Mg replacing Cu at the (211) twin in θ-phase CuAl2, solute coverage of 2.71 nm⁻² by DFT (r2SCAN) (remark: may include another fault beside the boundary; a lower, rearranged form isn't counted) → nearest-neighbour Mg–Cu spacing (minimum) 2.44 angstrom, nearest-neighbour Mg–Al spacing (minimum) 2.73 angstrom, Bader partial charge on the Mg solute 1.55 e, solute-induced expansion normal to the boundary (relative to the clean boundary) 0.23 angstrom